Calculated properties

## Pb4MgSe2Te3 [R3m]
MACE-MPA-0 (machine-learned potential) results
C44: 28.77 GPa
νH: 0.295
polycrystalline P-wave velocity: 3.023 km s⁻¹
S-wave velocity of the polycrystalline material: 1.630 km s⁻¹
Debye temperature from elastic constants: 171.6 K